DFT results

* Fe3CoB4 in Cm: r2SCAN (remark: doubtful: it relaxed to a cell whose proportions differ from the given one's by over 8%) ΔH_mix relative to FeB (Cmcm) and CoB (Cmcm) 20.67 meV per atom, Poisson's ratio (Hill) 0.244, polycrystalline longitudinal sound velocity 8.305 km s⁻¹, speed of sound (shear waves, polycrystal) 4.832 km s⁻¹, Debye temperature (elastic) 798.7 K